r²SCAN run on Cu (Fm-3m), pair of substitutional rhodium (replacing copper) and interstitial oxygen atoms, 108-site supercell, pair separation 4.06 Å, 1 common host neighbor, O coordinated by 6 Cu (remark: not checked against measurements) finished: binding energy (positive if they attract) = -0.004 eV